Computed values

[DD-r2SCAN] monoclinic HfO2 in P21/c, As on O's site, on the O site with 4 Hf neighbours at a mean 2.20 Å, net spin 0 μB at charge +3 and 1 μB at charge +2, in a metastable form at charge +2 (remark: it has rearranged away from the named sites; one charge is never the lowest (negative U); the host also self-traps holes; such values missed their lab check): vertical transition energy for radiative hole capture, initial charge state +2 = 2.15 eV, vertical valence-band-to-defect transition energy, initial charge +3 = 5.80 eV
[HISS] low quartz (SiO2), C–H defect pair (C(O)–H(i)), net spin moment: 1 μB for charge 0, 0 μB for charge -1 (remark: such values missed their lab check): vertical emission energy for radiative electron capture at charge state 0 = 1.78 eV, vertical optical transition energy for electron ionization at q = -1 = 4.19 eV, vertical transition energy for radiative hole capture, initial charge state -1 = 4.78 eV, vertical valence-band-to-defect transition energy, initial charge 0 = 7.19 eV
[HISS] diamond cubic Si in Fd-3m, Sn on Si's site next to interstitial Si, net spin 0 μB at charge +2 and 1 μB at charge +1 (remark: one charge is never the lowest (negative U); such values missed their lab check): vertical emission energy for radiative electron capture at charge state +2 = 0.33 eV, vertical optical transition energy for electron ionization at q = +1 = 0.88 eV, vertical transition energy for radiative hole capture, initial charge state +1 = 0.54 eV, vertical valence-band-to-defect transition energy, initial charge +2 = 1.09 eV
[DD-r2SCAN] wurtzite GaN in P63mc, Li on Ga's site next to interstitial H, net spin 2 μB at charge +1 and 1 μB at charge 0 (remark: such values missed their lab check): vertical emission energy for radiative electron capture at charge state +1 = 2.60 eV, vertical valence-band-to-defect transition energy, initial charge +1 = 1.09 eV
[HISS] beta-Si3N4, Pt in an interstitial position (Pt(i)), net spin moment: 1 μB for charge +1, 0 μB for charge 0 (remark: such values missed their lab check): vertical emission energy for radiative electron capture at charge state +1 = 2.65 eV, vertical optical transition energy for electron ionization at q = 0 = 5.22 eV, vertical transition energy for radiative hole capture, initial charge state 0 = 1.40 eV, vertical valence-band-to-defect transition energy, initial charge +1 = 3.98 eV